With hybrid DFT (HSE06), we obtain for a (010)-oriented surface of orthorhombic WTa5 (Cmmm, No. 65) (13.9 Å thick) a calculated band gap of 0.0 eV.